formula & space group & case & theory & remark & result \\
\hline
ZrSi$_2$ (zirconium disilicide) & Cmcm, No. 63 & F diffusing interstitially & r²SCAN & not checked against measurements & migration energy for three-dimensional diffusion excluding zero-point energy 1.48 eV; ZPE-corrected migration barrier for 3D diffusion 1.47 eV \\
Au (gold) & Fm-3m, No. 225 & B diffusing interstitially & RPBE on rescaled r2SCAN geometries & the same calculation in r2SCAN missed its lab check on diffusivities & migration energy for three-dimensional diffusion excluding zero-point energy 0.63 eV; activation energy for three-dimensional migration including r2SCAN zero-point energy 0.61 eV \\
Os (osmium) & P6$_3$/mmc, No. 194 & F diffusing interstitially & PBEsol on rescaled r2SCAN geometries & not checked against measurements; reaching this path from the most stable site may cost more & migration energy for three-dimensional diffusion excluding zero-point energy 1.28 eV; activation energy for three-dimensional migration including r2SCAN zero-point energy 1.25 eV \\
Fe & Im-3m & B migration by the interstitial mechanism, ferromagnetic & PBEsol on rescaled RPBE geometries & the same calculation in RPBE missed its lab check on diffusivities & migration energy for three-dimensional diffusion excluding zero-point energy 0.62 eV; migration energy E$_m$ for three-dimensional diffusion including RPBE ZPE 0.58 eV \\